Computed values

single Zr atom on freestanding monolayer h-BN with one N vacancy
functional: r²SCAN+rVV10
remark: this method missed its lab check
transition-state energy relative to the isolated atom, for passage through the sheet: -0.56 eV
relative energy of the pass-through transition state (zero: Zr atom in its bulk): 5.40 eV
relative energy of the pass-through transition state (zero: adatom on pristine sheet): 0.46 eV

one Sn atom on free-standing monolayer 1T-PtSe2 with one Pt vacancy
functional: RPBE on r²SCAN+rVV10 geometries
remark: the same calculation in r2SCAN+rVV10 missed its lab check; may not be converged; the atom pulls one of the sheet's from its place
transition-state energy relative to the isolated atom, for passage through the sheet: -1.65 eV
relative energy of the pass-through transition state (zero: adatom on pristine sheet): -0.58 eV

one potassium atom on an unsupported 1H-WSe2 monolayer with a pair of selenium vacancies stacked directly above one another in the two faces
functional: RPBE on r²SCAN+rVV10 geometries
remark: the same calculation in r2SCAN+rVV10 missed its lab check; the top is a crossing of two electronic states; the highest hop lies on one face, not in the crossing
transition-state energy relative to the isolated atom, for passage through the sheet: 4.99 eV
relative energy of the pass-through transition state (zero: adatom on pristine sheet): 5.45 eV

Nb adatom on free-standing N-doped monovacancy graphene, with the 3 atoms around the C vacancy replaced by N
functional: rev-vdW-DF2 on r²SCAN+rVV10 geometries
remark: the same calculation in r2SCAN+rVV10 missed its lab check; the saddle is unconfirmed
transition-state energy relative to the isolated atom, for passage through the sheet: -4.04 eV
relative energy of the pass-through transition state (zero: adatom on pristine sheet): -2.57 eV

one Ti atom on a perfect GaS monolayer without a substrate
functional: HSE06+rVV10 on r²SCAN+rVV10 geometries
remark: the same calculation in r2SCAN+rVV10 missed its lab check; the highest hop lies on one face, not in the crossing
transition-state energy relative to the isolated atom, for passage through the sheet: -1.13 eV

one Zr atom on suspended single-layer 1T-HfS2 with a closest-spaced pair of V_S, one per face
functional: HSE06+rVV10 on r²SCAN+rVV10 geometries
remark: the same calculation in r2SCAN+rVV10 missed its lab check; includes a lasting relaxation of the sheet
transition-state energy relative to the isolated atom, for passage through the sheet: -3.82 eV
relative energy of the pass-through transition state (zero: adatom on pristine sheet): 1.18 eV

one Y atom on a perfect InSe monolayer without a substrate
functional: r²SCAN+rVV10
remark: this method missed its lab check; may not be converged
transition-state energy relative to the isolated atom, for passage through the sheet: -2.07 eV
relative energy of the pass-through transition state (zero: Y atom in its bulk): 2.26 eV

single Fe atom on unsupported 1H-phase WSe2 monolayer with a W vacancy and three of the Se atoms bonded to it also missing, cut from the upper face
functional: RPBE on r²SCAN+rVV10 geometries
remark: the same calculation in r2SCAN+rVV10 missed its lab check; the top is a crossing of two electronic states
transition-state energy relative to the isolated atom, for passage through the sheet: -4.46 eV
relative energy of the pass-through transition state (zero: adatom on pristine sheet): -3.63 eV

one Ag atom on free-standing pristine monolayer 1T-ZrS2
functional: r²SCAN+rVV10
remark: this method missed its lab check; may not be converged
transition-state energy relative to the isolated atom, for passage through the sheet: 1.23 eV
relative energy of the pass-through transition state (zero: Ag atom in its bulk): 4.39 eV

one Bi atom on free-standing graphene with a six-atom hole (one ring)
functional: RPBE on r²SCAN+rVV10 geometries
remark: the same calculation in r2SCAN+rVV10 missed its lab check; the top is a crossing of two electronic states
transition-state energy relative to the isolated atom, for passage through the sheet: -4.77 eV
relative energy of the pass-through transition state (zero: adatom on pristine sheet): -4.89 eV

one Cs atom on defect-free freestanding single-layer 1T-HfSe2
functional: r²SCAN+rVV10
remark: this method missed its lab check; may not be converged
transition-state energy relative to the isolated atom, for passage through the sheet: 4.96 eV
relative energy of the pass-through transition state (zero: Cs atom in its bulk): 5.73 eV

single Hf adatom on suspended monolayer 1H (trigonal prismatic) MoS2 with one Mo site occupied by Nb
functional: RPBE on r²SCAN+rVV10 geometries
remark: the same calculation in r2SCAN+rVV10 missed its lab check
transition-state energy relative to the isolated atom, for passage through the sheet: -0.39 eV
relative energy of the pass-through transition state (zero: adatom on pristine sheet): 1.54 eV

one Ir atom on free-standing monolayer 1H-MoS2 with O in place of one S of the upper face
functional: rev-vdW-DF2 on r²SCAN+rVV10 geometries
remark: the same calculation in r2SCAN+rVV10 missed its lab check
transition-state energy relative to the isolated atom, for passage through the sheet: -0.62 eV
relative energy of the pass-through transition state (zero: adatom on pristine sheet): 2.83 eV

one S atom on unsupported monolayer graphene containing a six-atom ring vacancy with substitutional O at its 6 edge sites
functional: r²SCAN+rVV10
remark: not checked against measurements; roughly relaxed, and needn't be a minimum or a saddle
energy relative to the free atom (held at the neck of the widest channel): -0.01 eV

one Pt atom on defect-free freestanding single-layer 1T-PtSe2
functional: RPBE on r²SCAN+rVV10 geometries
remark: the same calculation in r2SCAN+rVV10 missed its lab check
transition-state energy relative to the isolated atom, for passage through the sheet: -1.04 eV

one Re atom on free-standing graphene with a six-atom hole (one ring) whose 6 rim atoms each carry one H
functional: HSE06+rVV10 on r²SCAN+rVV10 geometries
remark: the same calculation in r2SCAN+rVV10 missed its lab check; a second code binds it more weakly
transition-state energy relative to the isolated atom, for passage through the sheet: 0.24 eV

single hafnium adatom on suspended monolayer WSe2 (1H polytype) without defects
functional: rev-vdW-DF2 on r²SCAN+rVV10 geometries
remark: the same calculation in r2SCAN+rVV10 missed its lab check; the highest hop lies on one face, not in the crossing
transition-state energy relative to the isolated atom, for passage through the sheet: -1.30 eV

one Cd atom on defect-free freestanding single-layer 1T-HfSe2
functional: HSE06+rVV10 on r²SCAN+rVV10 geometries
remark: the same calculation in r2SCAN+rVV10 missed its lab check; may not be converged
transition-state energy relative to the isolated atom, for passage through the sheet: 3.66 eV

Zr adatom on a free-standing 1T-SnS2 monolayer containing a single top-layer S vacancy
functional: rev-vdW-DF2 on r²SCAN+rVV10 geometries
remark: the same calculation in r2SCAN+rVV10 missed its lab check; may not be converged; the highest hop lies on one face, not in the crossing
transition-state energy relative to the isolated atom, for passage through the sheet: -6.49 eV
relative energy of the pass-through transition state (zero: adatom on pristine sheet): 0.45 eV

one Cu atom on free-standing pristine monolayer 1T-HfSe2
functional: HSE06+rVV10 on r²SCAN+rVV10 geometries
remark: the same calculation in r2SCAN+rVV10 missed its lab check; may not be converged
transition-state energy relative to the isolated atom, for passage through the sheet: -0.24 eV

atomic nitrogen (one atom) on free-standing pristine ML 1H-MoS2
functional: RPBE-D3(0) on r²SCAN+rVV10 geometries
remark: r2SCAN+rVV10 missed the one such barrier measured; bonds of the sheet break open; partly strain, at r2SCAN+rVV10's lattice constant
energy of the penetration transition state with respect to the isolated atom: 0.19 eV
energy relative to ½ N2 (at the transition state for passing through): 5.23 eV

one Mo atom on free-standing monolayer 1T-PtSe2 with one Pt vacancy
functional: RPBE on r²SCAN+rVV10 geometries
remark: the same calculation in r2SCAN+rVV10 missed its lab check
transition-state energy relative to the isolated atom, for passage through the sheet: -2.44 eV
relative energy of the pass-through transition state (zero: adatom on pristine sheet): -1.28 eV

single Ta atom on freestanding 1H-MoS2 monolayer with two adjacent S vacancies in the top S layer
functional: HSE06+rVV10 on r²SCAN+rVV10 geometries
remark: the same calculation in r2SCAN+rVV10 missed its lab check
transition-state energy relative to the isolated atom, for passage through the sheet: -4.40 eV
relative energy of the pass-through transition state (zero: adatom on pristine sheet): -1.48 eV

single niobium adatom on suspended monolayer MoTe2 (1H polytype) without defects
functional: HSE06+rVV10 on r²SCAN+rVV10 geometries
remark: the same calculation in r2SCAN+rVV10 missed its lab check; the top is a crossing of two electronic states
transition-state energy relative to the isolated atom, for passage through the sheet: -1.59 eV